Computed values

Q: What does r2SCANh give for PbZrN2 [I-42d]?
A: The calculated VBM–CBM gap is 0.80 eV.

Q: What does r2SCAN+D3(BJ) give for C2H6N10O2 [P-1] (remark: doubtful)?
A: The hole effective mass mh* harmonically averaged over directions is 4.894 m_0.

Q: What does DFT-PBEsol give for NaTlZn2P2 [P-3m1]?
A: The calculated lowest direct band-gap energy E_dir is 1.217 eV.

Q: What does DFT-PBEsol give for UNi2Sn [Fm-3m, #225]?
A: The C44 is 42.31 GPa, the isotropic Poisson ratio (VRH) is 0.356, the longitudinal wave velocity of the polycrystalline aggregate is 4.378 km s⁻¹, the transverse sound velocity vt of the polycrystalline aggregate is 2.068 km s⁻¹ and the θD from elastic constants is 273.7 K.

Task: estimate the DFT-PBEsol result for YBiCu2Te4 [P2/m, #10].
Answer: E_onset (α = 10 μm⁻¹) 1.562 eV, power reflection coefficient at 589 nm 53.33 %, index of refraction at 589 nm 5.552, k at 589 nm 2.157, index of refraction at 193 nm 1.302 and k at 193 nm 1.997

Task: estimate the DFT-HSE06 result for ScGa3Al3N7 [Cm, #8] (under uniaxial strain of -3% in the [010] direction).
Answer: calculated lowest direct band-gap energy E_dir 4.037 eV

Q: What does DFT-HSE06 give for SrTlO6I [P312, #149]?
A: The enthalpy of formation is -1.13 eV/atom.

Task: estimate the DFT (LDA) result for BaSb3 [P2_1/c, #14] (remark: doubtful: the gap is so narrow that the bands may be inverted).
Answer: electron effective mass m* 0.27 m_0

Task: estimate the DFT (LDA) result for IrNi5 [P-62m] (+1.5% biaxial strain in the (0001) plane).
Answer: E(ε) − E(0) 7.172 meV/atom and ⟨σ∥⟩ (tension positive) 6.644 GPa

Task: estimate the DFT-r2SCAN result for Ba3SrPd4Te4 [C2, #5] (+1.5% biaxial strain in (010), no Poisson relaxation).
Answer: average distance from each atom to its closest neighbor 2.990 Å, shortest center-to-vertex distance in the Te coordination polyhedron 2.704 Å and longest Te bond length in the first coordination shell 2.749 Å

Task: estimate the DFT-r2SCAN result for Zr3In2S6 [C2/m, #12].
Answer: enthalpy of formation -1.44 eV/atom

Task: estimate the SCAN0 result for C6Cl4O2 [P21/c] (+4.5% biaxial strain in the (001) plane, other dimensions held).
Answer: calculated lowest direct band-gap energy E_dir 3.589 eV

Task: estimate the HSE06+D3 result for C7Cl5N [Pc, #7].
Answer: calculated lowest direct band-gap energy E_dir 4.044 eV

Task: estimate the evGW0@r2SCAN result for Pb3ZnSSe3 [Amm2, #38].
Answer: calculated VBM–CBM gap 1.03 eV

Task: estimate the DFT-PBEsol result for Hg2TlAlCl4 [Cm].
Answer: lowest Γ-point phonon frequency excluding acoustic modes (imaginary reported as negative) 11.27 cm^-1, mean electronic dielectric constant ε∞ 5.599 and n_avg (long-wavelength limit, mean over directions) 2.366

Task: estimate the SCAN result for Ag [Im-3m, #229].
Answer: mean density of states in a window of roughly ±0.2 eV centred on EF 0.273 states/eV per atom and avg. Fermi velocity vF 14.27 10⁵ m/s

Task: estimate the DFT-r2SCAN result for MnFe3Ga4 [R3] (remark: doubtful: it includes the strain energy of another functional's geometry).
Answer: enthalpy of formation -0.02 eV/atom

Q: What does DFT (LDA) give for CsRb3Mn2Sb4 [Amm2]?
A: The spin polarization P close to the Fermi level is 5.30 % and the maximum local spin moment is 3.578 μ_B.

Q: What does HISS+SOC give for Zr2Nb2Ge3 [C2/m] (+1.5% biaxial strain in the (001) plane)?
A: The calculated VBM–CBM gap is 0.00 eV.

Q: What does PBEsol+DMFT give for Co4PtAl5 [P4/mmm, #123]?
A: The largest persistent d-electron local moment in the paramagnet is 0.145 μ_B, the instantaneous d-shell moment (maximum over sites) is 1.318 μ_B and the mass enhancement factor is 1.327.

Task: estimate the WC result for Ba3Ge4 [Immm] (at 6 GPa).
Answer: mean density of states in a window of roughly ±0.2 eV centred on EF 0.489 states/eV per atom

Q: What does PET-OMat-S (machine-learned potential) give for Pt2Si3 [P63/mmc] (at 4 GPa)?
A: The volume per atom is 15.9 Å³/atom.

Task: estimate the DFT-PBEsol result for Cr4ZnGa [P4/nmm, #129] (remark: not the ground state; doubtful).
Answer: bulk modulus 181 GPa

Q: What does DFT-PBEsol give for Sr4In2Zn6Sn3Ge5 [Fmm2] (-0.75% biaxial strain in the (001) plane) (remark: doubtful)?
A: The mean density of states in a window of roughly ±0.4 eV centred on EF is 0.214 states/eV per atom.